DFT results

With MACE-MPA-0 (machine-learned potential), we obtain for CrFe4Ir4 (space group I4/mmm) a G_Hill of 110.8 GPa, a Young's modulus (Voigt–Reuss–Hill average) of 281.0 GPa, an elastic constant C11 of 336.7 GPa, an elastic constant C12 of 104.4 GPa, an elastic constant C13 of 156.3 GPa and an elastic constant C33 of 316.1 GPa.
With PET-OMat-S (machine-learned potential), we obtain for Fe2Co3Ir7 (space group Cmmm) a G_Hill of 139.8 GPa, a Young's modulus (Voigt–Reuss–Hill average) of 342.7 GPa, a highest zone-center phonon frequency of the computed cell of 231.3 cm-1, an E_mix (ref. Fe5Ir7 and Co5Ir7, both Cmmm) of -13.35 meV atom⁻¹, a Poisson's ratio (Hill) of 0.226 and a v_L (polycrystal) of 4.799 km s⁻¹.
With PET-OMat-S (machine-learned potential), we obtain for RbSe3 (space group P-1) a G_Hill of 3.94 GPa, a Young's modulus (Voigt–Reuss–Hill average) of 10.20 GPa, a highest zone-center phonon frequency of the computed cell of 250.3 cm-1, a Poisson's ratio (Hill) of 0.293, a v_L (polycrystal) of 1.894 km s⁻¹ and a transverse acoustic velocity v_T in polycrystalline form of 1.024 km s⁻¹.
With PET-MAD-S 1.6 (machine-learned potential), we obtain for CuPd5AuSn (space group Amm2) a G_Hill of 41.00 GPa, a Young's modulus (Voigt–Reuss–Hill average) of 112.8 GPa, a highest zone-center phonon frequency of the computed cell of 202.8 cm-1, an E_mix (ref. Cu6AuSn and Pd6AuSn, both P-6m2) of -32.47 meV atom⁻¹, a Poisson's ratio (Hill) of 0.375 and a v_L (polycrystal) of 4.110 km s⁻¹.
Calculations on RbPt2Se2S (space group C2/m) with PET-OMat-S+D3(BJ) (machine-learned potential) yield a G_Hill of 14.65 GPa, a Young's modulus (Voigt–Reuss–Hill average) of 38.21 GPa, a highest zone-center phonon frequency of the computed cell of 332.0 cm-1, an E_mix (ref. RbPt2Se3 and RbPt2S3, both R-3m) of 1.503 meV atom⁻¹, a Poisson's ratio (Hill) of 0.304 and a v_L (polycrystal) of 2.666 km s⁻¹.
With PBEsol, we obtain for BeSiP2 (space group Pmn21) a G_Hill of 67.35 GPa, a Young's modulus (Voigt–Reuss–Hill average) of 163.3 GPa, a Poisson's ratio (Hill) of 0.213, a v_L (polycrystal) of 8.615 km s⁻¹, a transverse acoustic velocity v_T in polycrystalline form of 5.204 km s⁻¹ and a θ_D from elastic constants of 672.4 K.
With SevenNet-l3i5 (machine-learned potential), we obtain for MoCo3Ni4 (space group I4/mmm) a G_Hill of 92.94 GPa, a Young's modulus (Voigt–Reuss–Hill average) of 247.7 GPa, an elastic constant C11 of 319.2 GPa, an elastic constant C12 of 219.6 GPa, an elastic constant C13 of 201.5 GPa and an elastic constant C33 of 337.7 GPa.
Calculations on RbK2PtO4 (space group I-4m2) with MACE-MPA-0 (machine-learned potential) yield a G_Hill of 15.34 GPa, a Young's modulus (Voigt–Reuss–Hill average) of 39.25 GPa, an elastic constant C11 of 65.67 GPa, an elastic constant C12 of 25.09 GPa, an elastic constant C13 of 15.65 GPa and an elastic constant C33 of 36.82 GPa.
With PET-MAD-S 1.6 (machine-learned potential), we obtain for Mg2Rh3In (space group P4/mmm) a G_Hill of 78.12 GPa, a Young's modulus (Voigt–Reuss–Hill average) of 193.7 GPa, an elastic constant C11 of 221.3 GPa, an elastic constant C12 of 78.37 GPa, an elastic constant C13 of 75.17 GPa and an elastic constant C33 of 217.2 GPa.
With EAM (force field), we obtain for NiCuAl2 (space group R3m) (remark: doubtful: it relaxed to a cell whose proportions differ from the given one's by over 8%) a G_Hill of 29.88 GPa, a Young's modulus (Voigt–Reuss–Hill average) of 79.81 GPa, an elastic constant C11 of 120.4 GPa, an elastic constant C12 of 57.88 GPa, an elastic constant C13 of 56.13 GPa and an elastic constant C33 of 150.1 GPa.
Calculations on ZrGe3O8 (space group P2) with r²SCAN yield a G_Hill of 85.85 GPa, a Young's modulus (Voigt–Reuss–Hill average) of 229.5 GPa, an E_mix (ref. GeO2 and ZrO2, both Pbcn) of 46.90 meV atom⁻¹, a Poisson's ratio (Hill) of 0.336, a v_L (polycrystal) of 7.556 km s⁻¹ and a transverse acoustic velocity v_T in polycrystalline form of 3.752 km s⁻¹.
Calculations on ZrTa2Fe3 (space group P4/mmm) with EAM (force field) yield a G_Hill of 51.21 GPa, a Young's modulus (Voigt–Reuss–Hill average) of 138.2 GPa, an elastic constant C11 of 195.4 GPa, an elastic constant C12 of 145.3 GPa, an elastic constant C13 of 137.4 GPa and an elastic constant C33 of 160.7 GPa.